Relaxed structures from a DFT study of an As vacancy near the interface of Al2O3 on As-terminated GaAs(001)

They can include metastable forms and reference structures, such as a clean host or a free molecule. Learned potentials proposed many of the starting structures, and made any amorphous part.

A periodic cell (Al112As111Ga96H8O156, charge +1), relaxed in HSE06:
483
Lattice="11.3358 11.3358 0 -11.3358 11.3358 0 -0.0883 -0.3394 31.3893" pbc="T T T"
As -1.706 3.462 0.03
As -1.697 14.8 0.037
As 1.113 6.501 0.261
As -3.799 7.317 0.309
As -7.711 14.854 0.268
As 3.625 14.859 0.26
As 1.13 17.853 0.26
As -3.793 18.655 0.309
As -10.466 11.738 0.381
As 0.874 11.74 0.384
H 0.044 5.448 0.513
H 0.059 16.798 0.501
As -1.005 10.022 0.552
As -1.006 21.358 0.551
As -6.472 10.147 0.737
As 4.87 10.151 0.734
As -4.768 11.919 0.915
As 6.572 11.923 0.909
Ga -2.757 5.279 1.387
Ga -2.749 16.619 1.389
Ga -0.167 2.527 1.621
Ga -0.161 13.863 1.629
Ga 2.712 5.272 1.694
Ga -5.953 14.011 1.748
Ga 5.384 14.014 1.74
Ga 2.717 16.613 1.692
Ga 0.047 8.058 1.803
Ga 0.05 19.397 1.8
Ga -5.436 8.171 1.88
Ga 5.901 8.174 1.876
Ga -8.574 11.016 1.877
Ga 2.768 11.016 1.877
Ga -2.755 10.938 2.076
Ga 8.582 10.94 2.072
As -4.257 15.307 2.997
As 7.081 15.301 2.997
As -1.487 6.667 3.118
As 4.242 6.738 3.05
As -1.484 18.012 3.115
As 4.245 18.07 3.054
As 1.329 3.849 3.155
As 1.454 9.477 3.243
As 1.337 15.188 3.156
As 1.45 20.816 3.244
As -7.207 12.499 3.28
As -1.392 12.495 3.296
As 4.138 12.499 3.277
As 9.945 12.495 3.292
As 7.154 9.534 3.447
As -4.184 9.532 3.452
Ga -5.679 16.659 4.5
Ga 5.665 16.656 4.502
Ga -0.06 5.278 4.572
Ga 2.88 8.068 4.627
Ga 0.016 10.964 4.628
Ga -2.923 13.906 4.577
Ga 8.415 13.9 4.58
Ga -0.052 16.63 4.562
Ga 2.878 19.405 4.622
Ga 0.01 22.3 4.629
Ga -2.772 8.034 4.715
Ga -5.729 11.033 4.66
Ga 5.619 11.035 4.66
Ga -8.623 13.868 4.69
Ga 2.728 13.873 4.686
Ga -2.771 19.377 4.715
As -1.467 3.895 6.049
As -4.287 6.671 6.05
As 1.396 6.681 6.007
As -7.113 9.555 6.047
As 4.235 9.556 6.047
As 7.069 12.441 6.04
As -4.282 12.451 6.03
As -7.108 15.283 6
As -1.472 15.257 6.032
As 4.247 15.274 6.003
As -4.294 18.014 6.047
As 1.41 18.012 6.007
As -1.381 9.535 6.057
As -9.958 12.376 6.09
As 1.389 12.382 6.082
As -1.385 20.877 6.063
Ga -5.676 8.145 7.448
Ga -2.846 10.98 7.415
Ga 8.499 10.982 7.449
Ga -0.05 13.817 7.447
Ga -5.719 13.852 7.435
Ga 5.645 13.851 7.445
Ga 0.038 19.457 7.448
Ga -0.071 2.432 7.488
Ga -2.86 5.29 7.485
Ga 2.801 5.306 7.462
Ga 0.027 8.117 7.465
Ga 5.67 8.151 7.46
Ga -8.528 10.961 7.494
Ga 2.824 10.968 7.485
Ga -2.868 16.639 7.481
Ga 2.836 16.649 7.462
As 1.37 3.873 8.871
As -1.429 6.725 8.875
As 4.205 6.764 8.869
As 1.406 9.547 8.899
As -4.249 9.568 8.853
As 7.098 9.559 8.89
As -7.098 12.412 8.869
As -1.445 12.386 8.867
As 4.259 12.406 8.868
As -4.297 15.232 8.888
As 1.404 15.213 8.862
As 7.077 15.21 8.899
As -1.42 18.07 8.86
As 4.248 18.075 8.881
As 1.409 20.854 8.91
As 9.903 12.323 8.955
Ga -0.052 5.279 10.302
Ga -2.843 8.145 10.292
Ga 2.809 8.153 10.34
Ga -5.649 11.008 10.269
Ga -0.032 10.96 10.296
Ga 5.69 11.008 10.295
Ga -8.56 13.785 10.287
Ga -2.882 13.786 10.268
Ga 2.841 13.815 10.292
Ga 8.479 13.784 10.326
Ga -5.734 16.666 10.259
Ga 0.023 16.681 10.265
Ga 5.692 16.675 10.285
Ga -2.776 19.504 10.314
Ga 2.841 19.473 10.329
Ga -0.037 22.165 10.4
As -4.234 6.734 11.741
As 1.364 6.704 11.716
As -7.049 9.592 11.676
As -1.466 9.566 11.733
As 4.241 9.62 11.712
As -9.943 12.325 11.707
As -4.242 12.399 11.749
As 1.396 12.391 11.678
As -1.442 15.246 11.652
As 4.307 15.236 11.672
As -7.144 15.268 11.678
As 1.454 18.009 11.73
As -4.293 18.119 11.687
As -1.486 3.898 11.755
As 7.123 12.349 11.777
As -1.369 20.674 11.94
Ga -3.145 16.4 12.919
Ga -0.08 2.385 13.068
Ga 2.759 5.288 13.145
Ga -0.092 8.083 13.121
Ga -5.642 8.204 13.107
Ga 5.648 8.208 13.118
Ga -8.459 10.964 13.122
Ga -0.029 13.829 13.053
Ga -5.703 13.876 13.056
Ga 5.729 13.873 13.114
Ga 2.911 16.606 13.127
Ga 8.556 10.916 13.21
Ga -2.84 10.974 13.223
Ga 2.819 11.027 13.151
Ga -2.884 5.317 13.253
Ga 0.045 19.055 13.466
As 1.375 15.215 14.437
As 1.346 3.759 14.458
As 4.225 6.819 14.486
As 1.357 9.513 14.462
As -1.345 12.428 14.53
As -7.086 12.524 14.491
As 4.187 12.599 14.486
As 4.288 18.155 14.517
As 1.479 20.793 14.459
As -4.294 9.561 14.634
As 6.967 9.634 14.64
As 9.929 12.365 14.622
As -1.444 6.737 14.683
As -4.359 15.247 14.667
As 7.035 15.227 14.699
Ga 0.186 17.141 15.43
Ga -0.129 5.042 15.913
Ga 2.789 8.196 15.921
Ga 0.103 10.965 15.949
Ga -5.65 11.177 15.921
Ga 5.561 11.234 15.922
Ga 0.145 22.254 15.874
Ga 5.399 5.341 16.003
Ga -8.557 13.817 16.002
Ga -2.814 13.763 15.966
Ga 2.764 13.938 16.032
Ga 5.457 16.652 16.035
Ga 2.797 19.428 16.032
Ga 8.533 13.798 16.097
Ga -2.81 8.237 16.15
Ga 8.204 8.626 16.47
As -1.436 15.632 16.833
As 1.916 6.071 17.004
As -0.9 20.396 17.066
As -7.6 10.218 17.16
As -1.811 10.201 17.165
As 3.656 10.225 17.17
As 3.667 4.36 17.448
As -9.456 11.913 17.4
As 1.857 11.962 17.408
As 3.623 15.794 17.448
As 1.817 17.549 17.362
As -1.204 3.593 17.525
As -4.28 6.684 17.515
As 7.042 12.364 17.539
As -4.259 12.473 17.526
As 6.906 6.787 17.553
H -5.341 13.581 17.649
H -0.371 14.943 17.66
H 6.032 13.48 17.792
H 1.466 6.345 18.419
Al -2.63 5.222 18.598
Al -2.704 16.713 18.593
Al -1.192 21.134 19.326
Al -1.327 9.859 19.432
Al -7.05 10.285 19.503
Al 4.215 10.285 19.52
O -1.59 6.119 19.705
Al -4.929 7.399 19.734
O -1.664 17.526 19.721
Al 6.344 7.465 19.796
O 8.548 10.24 19.844
O -0.457 8.351 19.958
O -6.231 8.752 20.031
O 5.013 8.75 20.046
O -3.081 15.619 20.031
O -2.959 10.139 20.135
O 5.309 11.63 20.07
O -5.97 11.66 20.098
O -0.393 19.663 20.093
O -3.148 4.344 20.151
O 2.547 10.318 20.183
O -8.696 10.356 20.204
Al 7.354 11.435 20.22
O 2.276 18.903 20.234
O 2.206 7.495 20.258
O 2.714 13.335 20.258
O -8.584 13.356 20.256
O 0.133 21.998 20.302
Al 1.164 9.088 20.409
O 0.041 10.669 20.427
Al -4.068 11.469 20.376
Al -9.821 11.927 20.379
Al 1.463 11.923 20.401
O -5.841 14.62 20.423
O 5.468 14.587 20.402
Al 1.246 20.451 20.413
O -6.208 6.27 20.457
O 5.118 6.291 20.51
O 0.276 1.971 20.586
O 0.36 4.635 20.628
O -3.072 12.939 20.579
O 8.258 12.947 20.552
Al 4.436 13.131 20.555
Al -6.871 13.156 20.577
O 0.235 13.322 20.564
O 0.318 15.982 20.554
Al 1.525 17.291 20.597
Al -7.371 7.583 20.716
Al 3.902 7.567 20.746
O 2.845 4.702 20.831
Al 1.539 5.913 20.819
O -3.584 7.745 20.812
O 7.711 7.847 20.835
Al -4.067 14.42 20.79
Al 7.237 14.406 20.793
O 2.811 16.038 20.763
Al 1.538 3.272 20.95
Al -1.448 4.764 20.928
Al -1.745 7.427 20.93
Al 1.521 14.635 20.916
Al -1.459 16.136 20.916
Al -1.745 18.817 20.963
Al 4.562 16.039 21.095
Al 4.591 4.714 21.162
Al -1.337 1.665 21.258
Al -1.349 13.017 21.298
Al -3.468 9.23 21.886
O 7.271 10.863 22.049
O -1.635 3.268 22.053
Al 7.832 9.163 22.066
O -1.662 14.637 22.053
O -1.597 6.059 22.183
O -1.731 8.918 22.158
O 1.045 9.061 22.181
O -4.117 10.921 22.159
O -1.651 17.411 22.178
O -1.757 20.261 22.188
O 1.09 20.447 22.188
O -9.55 11.984 22.263
O 1.758 11.973 22.27
O 4.392 13.032 22.325
O -6.922 13.052 22.343
O -7.559 7.736 22.45
Al -0.409 10.144 22.393
O 1.311 17.715 22.399
Al -0.402 21.456 22.389
O 1.305 6.369 22.532
O 3.731 7.724 22.478
O 10.175 11.736 22.458
O -1.183 11.767 22.509
O 7.006 14.245 22.568
O -4.322 14.275 22.572
O 1.451 14.79 22.844
O 4.818 15.842 22.819
O 1.472 3.449 22.894
O 4.138 10.254 22.942
O -6.484 15.873 22.873
Al 2.035 7.914 23.041
O -7.166 10.271 22.961
Al -7.928 11.741 23.007
Al 3.391 11.735 23.004
Al 2.066 19.233 22.983
O -4.658 8.53 23.183
O 6.624 8.517 23.258
Al -6.399 8.826 23.282
Al 4.878 8.812 23.331
Al -2.771 3.068 23.391
Al -5.879 13.963 23.445
Al 5.433 13.972 23.4
Al -2.773 14.414 23.415
Al 1.34 1.799 23.561
Al 1.336 13.153 23.554
Al 1.293 16.426 23.612
Al 1.297 5.055 23.719
Al 7.518 11.572 23.693
Al -3.813 11.571 23.784
Al -1.807 5.935 23.908
Al -1.824 17.283 23.905
O -0.123 10.356 24.193
O -2.692 12.903 24.232
O 8.646 12.877 24.182
O -0.156 21.661 24.193
O 6.022 12.261 24.319
O -2.859 4.507 24.352
O -5.311 12.297 24.372
O -2.86 15.855 24.372
O -2.584 7.395 24.466
O 8.63 10.407 24.523
Al 10.044 11.745 24.528
Al -1.279 11.764 24.542
O -8.598 12.472 24.485
O 2.733 12.482 24.477
O 2.734 16.958 24.528
O -2.6 18.742 24.463
O -0.035 1.79 24.607
Al 4.587 5.053 24.608
O 2.749 5.6 24.598
O -2.666 10.429 24.58
O -0.029 13.157 24.611
Al 4.581 16.389 24.554
O -0.243 16.717 24.606
O -0.249 5.361 24.66
O 2.033 8.485 24.69
O 2.041 19.791 24.653
Al -4.61 7.671 24.828
Al 6.683 7.671 24.901
O -6.414 8.255 24.948
O 4.975 14.661 24.923
O -5.067 5.936 25.001
O 4.881 8.238 24.993
O -6.376 14.661 24.956
O -5.064 17.274 25.055
Al -2.226 8.892 25.348
Al 9.101 8.898 25.344
Al 0.765 9.535 25.408
Al 0.77 20.835 25.381
Al -3.857 4.892 25.817
Al -7.872 9.015 25.796
Al 3.438 9.031 25.848
Al -3.841 16.229 25.85
O -7.092 10.605 25.943
O 4.248 10.613 25.921
Al -5.734 11.712 25.996
Al 5.617 11.712 25.963
Al -8.484 11.877 26.168
Al 2.865 11.894 26.162
O -3.767 8.518 26.27
O 7.565 8.526 26.287
O -0.614 8.764 26.297
Al 2.705 17.384 26.321
O -0.621 20.089 26.288
Al -0.021 1.976 26.388
Al 2.724 6.036 26.386
O -9.418 10.327 26.359
O 1.932 10.341 26.39
Al -0.006 13.329 26.393
Al -0.51 16.449 26.437
O 4.105 16.365 26.427
O 4.137 5.036 26.488
Al -0.524 5.113 26.496
O 10.289 11.848 26.492
O -1.017 11.86 26.5
O -2.363 5.602 26.596
O -2.334 16.953 26.605
Al -6.605 14.722 26.732
Al 4.724 14.73 26.7
O 1.703 1.853 26.813
O -6.884 12.856 26.833
O 4.464 12.861 26.808
O 1.719 13.203 26.809
O -4.358 11.397 26.922
O 6.981 11.403 26.909
O 1.12 16.965 26.934
O 3.155 19.017 26.945
O -0.72 3.456 26.963
O 1.13 5.612 26.962
O 3.144 7.685 26.983
O -0.707 14.811 26.952
O -4.784 15.172 26.967
O 6.536 15.184 26.952
Al -3.621 8.399 27.996
Al 7.721 8.389 28.012
Al -0.222 8.686 28.117
Al -0.222 20.02 28.104
Al 10.326 11.644 28.262
Al -0.998 11.657 28.27
Al -2.517 5.638 28.373
O -7.573 14.486 28.419
O 3.77 14.49 28.399
Al -2.491 16.974 28.387
O -3.912 6.736 28.493
O -3.904 18.058 28.493
Al 1.723 2.35 28.556
O -0.795 5.502 28.635
O -1.928 8.605 28.622
Al -4.397 11.466 28.637
Al 6.938 11.467 28.623
Al 1.74 13.695 28.552
O -1.926 19.939 28.626
O -0.131 1.761 28.71
O 1.031 7.616 28.695
O 0.201 10.344 28.66
Al -6.892 12.729 28.737
Al 4.453 12.731 28.718
O -0.118 13.114 28.71
Al -4.525 14.903 28.737
Al 6.796 14.908 28.721
O -0.782 16.836 28.692
O 1.038 18.954 28.669
Al 2.96 19.041 28.74
O 0.196 21.676 28.652
Al 2.953 7.703 28.774
O -2.872 4.014 28.874
Al 1.042 5.732 28.893
O -2.857 15.349 28.876
Al 1.05 17.076 28.874
O -6.197 11.093 28.993
O 5.142 11.091 28.977
O -5.103 13.261 28.984
O 6.234 13.261 28.971
Al -0.788 3.526 29.05
O 1.063 3.887 29.13
O 2.906 5.893 29.074
O 8.799 11.345 29.097
O -2.528 11.353 29.1
O -8.674 12.224 29.063
O 2.673 12.228 29.056
Al -0.768 14.882 29.067
O 1.087 15.233 29.122
O 2.909 17.236 29.057
O -4.22 9.542 29.218
O 7.109 9.533 29.222
O -6.496 7.793 29.279
O 4.841 7.786 29.293
O -8.399 9.425 29.365
O 2.943 9.428 29.378
O -5.675 16.191 29.401
O 5.654 16.199 29.389
Al 3.902 4.485 29.629
Al -9.587 10.745 29.551
Al 1.759 10.752 29.554
Al 3.896 15.825 29.615
Al -5.235 6.572 29.737
Al 6.107 6.564 29.742
Al -6.59 9.545 29.733
Al 4.762 9.544 29.731
Al -2.534 9.738 29.952
Al 8.798 9.736 29.958
H -4.479 11.756 30.849
H 6.859 11.755 30.842

A periodic cell (Al112As111Ga96H8O156, net moment 1 μB), relaxed in HSE06:
483
Lattice="11.3358 11.3358 0 -11.3358 11.3358 0 -0.0883 -0.3394 31.3893" pbc="T T T"
As -1.705 3.464 0.028
As -1.698 14.8 0.035
As 1.113 6.5 0.26
As -3.805 7.314 0.308
As -7.71 14.855 0.265
As 3.624 14.861 0.256
As 1.13 17.855 0.259
As -3.797 18.651 0.309
As -10.47 11.733 0.379
As 0.87 11.737 0.382
H 0.044 5.447 0.51
H 0.057 16.8 0.49
As -1.01 21.352 0.549
As -1.01 10.019 0.55
As -6.477 10.143 0.734
As 4.865 10.147 0.732
As -4.773 11.915 0.915
As 6.568 11.919 0.91
Ga -2.762 5.277 1.39
Ga -2.752 16.614 1.395
Ga -0.172 2.524 1.625
Ga -0.168 13.861 1.634
Ga 2.709 5.268 1.697
Ga 5.379 14.012 1.742
Ga 2.71 16.61 1.694
Ga 0.042 8.053 1.804
Ga -5.957 14.008 1.753
Ga 0.046 19.391 1.806
Ga -5.442 8.166 1.882
Ga 5.897 8.168 1.878
Ga -8.579 11.011 1.879
Ga 2.762 11.012 1.879
Ga -2.76 10.933 2.078
Ga 8.578 10.934 2.074
As -4.261 15.302 3.002
As 7.076 15.298 2.999
As -1.492 6.663 3.12
As 4.238 6.732 3.055
As -1.489 18.006 3.121
As 4.239 18.066 3.058
As 1.326 3.843 3.158
As 1.449 9.473 3.245
As 1.331 15.184 3.159
As 1.445 20.811 3.248
As -7.212 12.493 3.283
As -1.398 12.49 3.299
As 4.133 12.495 3.278
As 9.941 12.489 3.294
As 7.149 9.528 3.45
As -4.191 9.528 3.454
Ga -5.683 16.653 4.511
Ga 5.659 16.651 4.508
Ga -0.065 5.273 4.578
Ga 2.873 8.062 4.633
Ga 0.009 10.958 4.635
Ga -2.928 13.901 4.588
Ga 8.41 13.895 4.586
Ga -0.059 16.622 4.573
Ga 2.871 19.399 4.631
Ga 0.004 22.293 4.638
Ga -2.78 8.03 4.723
Ga -5.733 11.028 4.669
Ga 5.613 11.029 4.665
Ga -8.627 13.863 4.699
Ga 2.721 13.867 4.692
Ga -2.778 19.371 4.725
As 1.39 6.674 6.013
As -4.288 12.446 6.04
As 7.064 12.435 6.043
As -7.112 15.275 6.01
As -1.478 15.253 6.043
As 4.24 15.27 6.007
As 1.402 18.007 6.015
As -1.472 3.888 6.054
As -4.296 6.667 6.058
As -7.12 9.549 6.055
As -1.39 9.532 6.065
As 4.229 9.549 6.05
As -9.962 12.368 6.098
As 1.381 12.377 6.087
As -4.297 18.007 6.056
As -1.389 20.868 6.071
Ga -2.849 10.982 7.435
Ga -0.076 2.424 7.499
Ga -2.866 5.284 7.492
Ga 2.798 5.302 7.474
Ga -5.686 8.139 7.464
Ga 0.019 8.112 7.472
Ga 5.66 8.142 7.471
Ga -8.535 10.953 7.51
Ga 2.817 10.962 7.491
Ga 8.491 10.973 7.457
Ga -5.718 13.85 7.454
Ga -0.059 13.807 7.461
Ga 5.638 13.844 7.451
Ga -2.87 16.636 7.504
Ga 2.826 16.641 7.472
Ga 0.022 19.44 7.47
As 1.368 3.862 8.88
As -1.437 6.718 8.883
As 4.205 6.749 8.881
As 1.397 9.543 8.903
As 7.094 9.549 8.892
As -4.258 9.564 8.866
As -7.102 12.404 8.88
As -1.461 12.396 8.889
As 4.252 12.399 8.873
As -4.3 15.228 8.905
As 1.397 15.207 8.867
As 7.07 15.203 8.905
As -1.427 18.06 8.888
As 4.234 18.069 8.895
As 1.4 20.843 8.921
As 9.899 12.312 8.962
Ga -0.055 5.271 10.31
Ga -2.852 8.14 10.305
Ga 2.804 8.145 10.339
Ga -5.653 11.006 10.292
Ga -0.039 10.962 10.302
Ga 5.682 10.993 10.296
Ga -8.56 13.776 10.308
Ga -2.873 13.82 10.32
Ga 2.829 13.806 10.297
Ga 8.473 13.772 10.33
Ga -0.006 16.631 10.298
Ga -5.716 16.671 10.295
Ga 5.681 16.666 10.295
Ga -2.819 19.477 10.347
Ga 2.819 19.46 10.356
Ga -0.049 22.145 10.419
As 1.362 6.696 11.72
As -7.061 9.583 11.691
As -1.473 9.564 11.741
As 4.232 9.608 11.714
As -9.946 12.305 11.719
As 1.385 12.39 11.691
As 4.298 15.225 11.681
As -7.143 15.259 11.687
As -1.494 15.293 11.714
As 1.429 17.985 11.747
As -4.269 18.061 11.722
As -1.489 3.885 11.758
As -4.245 6.725 11.753
As 7.118 12.334 11.779
As -4.25 12.404 11.762
As -1.376 20.648 11.949
Ga -0.054 13.853 13.036
Ga -0.082 2.371 13.074
Ga -0.095 8.078 13.121
Ga -5.656 8.194 13.125
Ga 5.66 8.174 13.079
Ga 2.813 11.017 13.148
Ga -5.678 13.905 13.085
Ga 5.725 13.858 13.115
Ga 2.897 16.593 13.14
Ga 2.765 5.283 13.151
Ga -8.468 10.945 13.154
Ga 8.552 10.893 13.211
Ga -2.844 10.982 13.23
Ga -2.885 5.305 13.256
Ga -2.801 16.773 13.26
Ga 0.001 18.98 13.514
As 1.343 3.749 14.459
As 4.237 6.804 14.489
As 1.353 9.505 14.465
As -1.355 12.444 14.536
As -7.081 12.523 14.494
As 4.191 12.578 14.489
As 1.377 15.194 14.456
As 4.274 18.138 14.538
As 1.463 20.749 14.472
As -4.299 9.558 14.638
As 6.957 9.607 14.627
As 9.925 12.346 14.624
As -4.325 15.286 14.624
As -1.445 6.727 14.683
As 7.036 15.21 14.702
Ga 0.204 17.11 15.49
Ga -0.127 5.032 15.914
Ga 2.792 8.176 15.912
Ga 0.094 10.971 15.937
Ga -5.662 11.168 15.931
Ga 5.563 11.201 15.918
Ga 0.139 22.227 15.875
Ga -8.56 13.803 16.005
Ga -2.861 13.782 15.951
Ga 2.775 13.917 16.037
Ga -5.926 16.614 15.981
Ga 5.463 16.634 16.038
Ga -2.812 8.232 16.144
Ga 8.537 13.779 16.099
Ga 2.782 19.398 16.073
Ga 8.196 8.579 16.439
As -1.438 15.611 16.85
As 1.914 6.058 17.008
As -0.919 20.38 17.07
As -7.614 10.205 17.167
As -1.81 10.193 17.158
As 3.651 10.207 17.167
As 3.663 4.346 17.448
As -9.47 11.898 17.404
As 1.854 11.947 17.408
As 1.864 17.483 17.434
As -1.211 3.589 17.529
As -4.281 6.682 17.513
As 6.891 6.767 17.545
As 7.043 12.339 17.539
As -4.257 12.447 17.543
As 3.672 15.738 17.476
H -5.348 13.54 17.698
H -0.393 14.909 17.692
H 6.033 13.454 17.797
H 1.454 6.327 18.423
Al -2.633 5.224 18.595
Al -2.706 16.717 18.589
Al -1.199 21.127 19.327
Al -1.318 9.855 19.421
Al -7.052 10.288 19.503
Al 4.217 10.282 19.511
O -1.59 6.122 19.7
Al -4.926 7.402 19.729
O -1.658 17.527 19.714
Al 6.35 7.46 19.782
O 8.544 10.229 19.877
O -0.449 8.348 19.957
O -6.224 8.758 20.035
O 5.021 8.752 20.046
O -3.082 15.626 20.034
O -2.948 10.139 20.13
O 5.306 11.63 20.064
O -5.978 11.663 20.095
O -0.387 19.663 20.094
O -3.15 4.351 20.154
O 2.553 10.318 20.184
O -8.697 10.368 20.209
Al 7.349 11.444 20.204
O 2.287 18.928 20.233
O 2.212 7.499 20.254
Al -4.062 11.476 20.334
O 2.714 13.336 20.253
O -8.586 13.362 20.252
O 0.125 22 20.308
Al 1.17 9.089 20.404
O 0.045 10.667 20.423
Al -9.823 11.932 20.366
Al 1.465 11.924 20.389
O -5.84 14.621 20.42
O 5.472 14.585 20.399
Al 1.25 20.459 20.414
O -6.205 6.273 20.452
O 5.12 6.29 20.504
O 8.261 12.952 20.543
Al 4.436 13.133 20.545
O 0.318 15.977 20.539
Al 1.528 17.294 20.513
O 0.274 1.976 20.581
O 0.36 4.639 20.625
O -3.066 12.945 20.572
Al -6.873 13.159 20.57
O 0.237 13.32 20.556
Al -7.364 7.588 20.715
Al 3.909 7.569 20.739
O 2.812 16.037 20.745
O 2.845 4.705 20.829
Al 1.541 5.917 20.809
O -3.582 7.748 20.808
O 7.715 7.84 20.825
Al -4.066 14.422 20.785
Al 7.239 14.409 20.789
Al 1.538 3.276 20.943
Al -1.448 4.767 20.923
Al -1.744 7.43 20.926
Al 1.521 14.639 20.904
Al -1.454 16.136 20.906
Al -1.74 18.814 20.96
Al 4.56 16.039 21.079
Al 4.592 4.715 21.154
Al -1.338 1.669 21.252
Al -1.346 13.019 21.291
Al -3.464 9.242 21.87
O -1.634 3.271 22.049
Al 7.837 9.182 22.027
O 7.264 10.878 22.044
O -1.655 14.638 22.049
O -4.116 10.93 22.139
O -1.594 6.061 22.178
O -1.729 8.921 22.154
O 1.05 9.063 22.177
O -1.649 17.41 22.17
O -1.756 20.264 22.184
O 1.092 20.453 22.188
O -9.555 11.991 22.257
O 1.757 11.973 22.263
O 4.393 13.032 22.317
O -6.924 13.056 22.338
O -7.552 7.737 22.448
Al -0.406 10.147 22.383
O 1.315 17.714 22.36
Al -0.401 21.462 22.377
O 1.308 6.373 22.525
O 3.738 7.726 22.472
O 10.172 11.743 22.457
O -1.18 11.769 22.503
O 7.008 14.247 22.564
O -4.32 14.277 22.567
O 1.453 14.79 22.831
O 4.816 15.842 22.806
O 1.471 3.453 22.89
O -6.483 15.875 22.866
Al 2.042 7.918 23.032
O -7.171 10.275 22.969
O 4.132 10.254 22.952
Al -7.933 11.745 22.997
Al 3.39 11.737 22.995
Al 2.066 19.224 22.964
O -4.654 8.54 23.177
O 6.634 8.528 23.24
Al -6.396 8.831 23.276
Al 4.888 8.815 23.319
Al -2.77 3.07 23.386
Al -5.878 13.964 23.437
Al 5.432 13.975 23.39
Al -2.77 14.416 23.407
Al 1.336 13.156 23.543
Al 1.339 1.803 23.556
Al 1.294 16.434 23.578
Al 1.298 5.06 23.711
Al 7.516 11.576 23.687
Al -3.813 11.575 23.764
Al -1.806 5.938 23.902
Al -1.822 17.285 23.894
O -0.125 10.355 24.186
O -2.692 12.905 24.223
O 8.645 12.882 24.181
O -0.158 21.663 24.185
O -2.858 4.51 24.347
O 6.021 12.265 24.317
O -5.309 12.298 24.364
O -2.856 15.857 24.367
O -2.583 7.398 24.46
O 8.631 10.415 24.521
Al 10.044 11.748 24.518
Al -1.279 11.766 24.53
O -8.599 12.476 24.479
O 2.734 12.486 24.469
Al 4.577 16.392 24.539
O 2.731 16.963 24.508
O -2.601 18.741 24.458
O -0.035 1.794 24.603
Al 4.59 5.056 24.6
O 2.751 5.602 24.591
O -2.669 10.434 24.57
O -0.027 13.157 24.604
O -0.239 16.722 24.589
O 2.041 19.783 24.64
O -0.247 5.365 24.656
O 2.037 8.484 24.684
Al -4.608 7.676 24.819
Al 6.696 7.675 24.882
O -6.41 8.26 24.943
O -6.373 14.663 24.949
O 4.975 14.666 24.914
O -5.068 5.941 24.991
O 4.891 8.242 24.982
O -5.06 17.278 25.046
Al -2.225 8.898 25.337
Al 9.104 8.903 25.332
Al 0.767 9.536 25.399
Al 0.772 20.83 25.363
Al -3.858 4.897 25.809
Al -7.872 9.018 25.784
Al 3.446 9.031 25.835
Al -3.837 16.233 25.842
O -7.09 10.608 25.942
O 4.25 10.615 25.923
Al -5.731 11.714 25.989
Al 5.618 11.716 25.958
Al -8.483 11.877 26.158
Al 2.865 11.896 26.154
O -3.763 8.522 26.263
O 7.57 8.53 26.278
O -0.612 8.767 26.29
O -9.417 10.324 26.342
Al 2.699 17.391 26.3
O -0.619 20.09 26.277
Al -0.021 1.977 26.383
Al 2.726 6.038 26.379
O 1.931 10.346 26.38
Al -0.005 13.33 26.385
Al -0.507 16.45 26.417
O 4.097 16.368 26.413
O 4.139 5.038 26.482
Al -0.522 5.116 26.491
O -1.017 11.863 26.494
O 10.29 11.852 26.489
O -2.363 5.603 26.591
O -2.328 16.955 26.598
Al -6.602 14.725 26.724
Al 4.721 14.736 26.689
O 1.704 1.851 26.809
O -6.881 12.859 26.827
O 4.464 12.866 26.802
O 1.72 13.205 26.803
O -4.358 11.4 26.92
O 6.98 11.407 26.908
O -0.704 14.815 26.94
O 6.532 15.191 26.945
O 1.118 16.97 26.924
O 3.154 19.019 26.935
O -0.718 3.458 26.959
O 1.132 5.614 26.957
O 3.148 7.688 26.974
O -4.781 15.176 26.96
Al -3.618 8.403 27.989
Al 7.723 8.392 28.001
Al -0.219 8.69 28.109
Al -0.22 20.023 28.092
Al 10.328 11.647 28.258
Al -0.997 11.661 28.263
Al -2.517 5.639 28.368
O -7.576 14.488 28.414
O 3.766 14.494 28.393
Al -2.487 16.977 28.38
O -3.91 6.739 28.488
Al 1.742 13.7 28.543
O -3.901 18.061 28.486
Al 1.727 2.353 28.55
O -0.794 5.504 28.629
O -1.925 8.607 28.616
Al -4.396 11.466 28.634
Al 6.939 11.469 28.621
O -1.923 19.942 28.617
O 0.199 21.678 28.644
O -0.129 1.763 28.707
O 1.033 7.619 28.687
O 0.203 10.348 28.654
Al -6.89 12.731 28.731
Al 4.453 12.734 28.712
O -0.118 13.119 28.702
Al -4.524 14.906 28.731
Al 6.793 14.912 28.714
O -0.781 16.838 28.694
O 1.038 18.957 28.659
Al 2.96 19.042 28.729
Al 2.955 7.706 28.765
O -2.874 4.017 28.869
Al 1.043 5.735 28.888
O -2.855 15.351 28.869
Al 1.05 17.079 28.865
Al -0.785 3.527 29.047
O -6.196 11.095 28.991
O 5.142 11.094 28.976
O -5.103 13.264 28.979
O 6.233 13.266 28.967
O 1.065 3.889 29.124
O 2.907 5.897 29.07
O 8.8 11.348 29.093
O -2.525 11.356 29.095
O -8.673 12.225 29.059
O 2.672 12.231 29.051
Al -0.766 14.886 29.065
O 1.088 15.237 29.115
O 2.908 17.239 29.053
O -4.216 9.544 29.212
O 7.112 9.535 29.215
O -6.496 7.796 29.27
O 4.843 7.789 29.286
O -8.4 9.427 29.357
O 2.944 9.43 29.372
O -5.675 16.194 29.393
O 5.652 16.203 29.382
Al -9.587 10.747 29.549
Al 3.903 4.487 29.626
Al 1.759 10.755 29.55
Al 3.894 15.828 29.611
Al -5.235 6.575 29.731
Al 6.109 6.567 29.736
Al -6.592 9.547 29.729
Al 4.76 9.547 29.729
Al -2.531 9.741 29.946
Al 8.8 9.736 29.952
H 6.857 11.75 30.843
H -4.482 11.753 30.849
